DFT results

Th diffusion along the Σ9 (114)[1-10] STGB in fcc Ir
functional: RPBE
remark: the same calculation in r2SCAN missed its lab check
energy of substitutional Th relative to the lowest-energy Th configuration there: 0.00 eV
E(Th_Ir + V_Ir pair) − E(most stable Th state there): 0.09 eV